First-principles data

According to transition-state theory on optB88-vdW//r²SCAN+rVV10, bis(cyclopentadienyl)ruthenium adsorbed on clean, unfunctionalized surface of amorphous HfO2 (1.19 nm² cell) (remark: not checked against measurements; one patch of a glass that a learned potential made) has a Arrhenius activation energy of molecular desorption (250 °C) of 1.02 eV, a log10 of the rate constant of molecular desorption in s⁻¹ (150 °C) of 4.5, a log10 of the rate constant of molecular desorption in s⁻¹ (250 °C) of 6.9, a log10 of the rate constant of molecular desorption in s⁻¹ (350 °C) of 8.4 and a log10 of the rate constant of molecular desorption in s⁻¹ (450 °C) of 9.5.
At the transition-state theory on optB88-vdW//r²SCAN+rVV10 level, the reaction [C4H7O]* + Hf(NMe2)4 → NMe2* + [C4H7O]Hf(NMe2)3* (Hf(NMe2)4 = tetrakis(dimethylamido)hafnium) at a full inhibitor layer of butanal (bound by butanal → C4H7O* + ½ H2; 6.1 per nm²), less one molecule per cell, on bare Co(0001) surface (1.47 nm² cell, gas at 10 Pa) (remark: not checked against measurements; from a constrained structure, not a true saddle; the reference layer relaxed to a lower form; with estimated vibrations) shows a log10 of the rate constant of the reaction from the adsorbed state in s⁻¹ (250 °C) of -27.1.
At the r²SCAN+rVV10 level, H2 adsorbed on a full inhibitor layer of N,N-dimethylaniline (bound by PhNMe2 → C8H10N* + ½ H2; 2.0 per nm²) on bare Mo(110) surface (1.54 nm² cell) (remark: this method missed its lab check on layers' densities and losses) shows a molecular adsorption energy (negative if bound) of -0.06 eV.
According to transition-state theory on HSE06-D3(BJ)//r²SCAN+rVV10, MoO2Cl2 adsorbed on a full inhibitor layer of butanethiol (bound by BuSH + NH2* → C4H9S* + NH3; 3.4 per nm²), less one molecule per cell, on Si(100)-(2×1), with one NH2 and one H on each dimer, and every NH2 on the same side of the row (1.18 nm² cell) (remark: not checked against measurements; with estimated vibrations) has a Arrhenius activation energy of molecular desorption (400 °C) of 1.28 eV, a log10 of the rate constant of molecular desorption in s⁻¹ (250 °C) of 3.8, a log10 of the rate constant of molecular desorption in s⁻¹ (400 °C) of 6.6 and a log10 of the rate constant of molecular desorption in s⁻¹ (550 °C) of 8.3.